{"compound": "largely disordered ZnZr gate electrode on amorphous HfO2, with 4.5 interfacial O atoms per nm²", "method": "r2SCAN", "remark": "a learned potential made the glass; this method failed its lab check", "WF_eff [eV]": 3.549}
{"compound": "crystalline PtRh on amorphous ZrO2 with 7 O/nm² between them", "method": "r2SCAN", "remark": "a learned potential made the glass; this method failed its lab check", "WF_eff [eV]": 6.420}
{"compound": "Zr gate electrode on amorphous SiO2", "method": "r2SCAN", "remark": "a learned potential made the glass", "WF_eff [eV]": 3.690, "Φm,vac (separated metal slab) [eV]": 3.428, "W_sep (unrelaxed) [J m-2]": 2.967}
{"compound": "largely disordered BeHf gate electrode on amorphous ZrO2", "method": "r2SCAN", "remark": "a learned potential made the glass; this method failed its lab check", "WF_eff [eV]": 3.625}
{"compound": "crystalline HfPb on amorphous ZrO2", "method": "r2SCAN", "remark": "a learned potential made the glass; this method failed its lab check", "WF_eff [eV]": 3.500}
{"compound": "crystalline Mo3Al gate electrode on amorphous Al2O3, with 2 interfacial O atoms per nm²", "method": "r2SCAN", "remark": "a learned potential made the glass; this method failed its lab check", "WF_eff [eV]": 4.343}
{"compound": "Sr3W on amorphous ZrO2", "method": "r2SCAN", "remark": "a learned potential made the glass; this method failed a lab check: effective work function on HfO₂", "WF_eff [eV]": 3.592}
{"compound": "Ba3Sn on amorphous SiO2", "method": "r2SCAN", "remark": "a learned potential made the glass", "WF_eff [eV]": 2.670, "Φm,vac (separated metal slab) [eV]": 2.282}
{"compound": "Ag3Y gate electrode on amorphous ZrO2", "method": "r2SCAN", "remark": "a learned potential made the glass; this method failed a lab check: effective work function on HfO₂", "WF_eff [eV]": 3.623}
{"compound": "crystalline V3Pt on amorphous ZrO2 with 7 O/nm² between them", "method": "r2SCAN", "remark": "a learned potential made the glass; this method failed its lab check", "WF_eff [eV]": 4.302}
{"compound": "Au3Ni gate electrode on amorphous HfO2", "method": "r2SCAN", "remark": "a learned potential made the glass; this method failed a lab check: effective work function on HfO₂", "WF_eff [eV]": 4.678}
{"compound": "crystalline NbZrN2 gate electrode on amorphous HfO2, with 4.5 interfacial O atoms per nm²", "method": "r2SCAN", "remark": "a learned potential made the glass; this method failed its lab check", "WF_eff [eV]": 4.584}